First-principles data

We ran r²SCAN+rVV10 on the etch step (*O)3SiF + H2(g) → (*O)2SiHF + *OH (H2 breaking the Si-O back bond) on a-SiO2 with 4.1 surface OH sites per nm² (1.45 nm² slab cell, reaction at the Si with starting bonds of 1.58 Å to F and 1.60, 1.61 and 1.63 Å to O, of which the 1.63 Å one is cleaved) (remark: one patch of a glass that a learned potential made; one site of one small amorphous model; the reference surface relaxed to a lower form; the surface is metastable, as it has a lower form) and found that its Δμ⊥ per cell (initial surface → adsorbed products, outward positive) is 0.24 e Å.
When the etch step (*Si)GeH2F + HCl(g) → *SiH + GeH2ClF(g) (HCl breaking the last Ge-Si back bond) on Si(111), with one H on each top Si atom (1.15 nm² cell) is calculated with r²SCAN+rVV10, the change in the slab's outward dipole per simulation cell on going from the unreacted surface to the saddle point is -0.06 e Å, the q_Hirshfeld(reacting Si, TS) is 0.05 e, the q_Hirshfeld(reacting Ge, TS) is 0.38 e, the q_Hirshfeld(reacting Cl, TS) is -0.21 e, the q_Hirshfeld(reacting H, TS) is -0.01 e and the dipole moment change Δμz per cell (z pointing out of the surface, after minus before the step, any volatile product removed) is 0.12 e Å.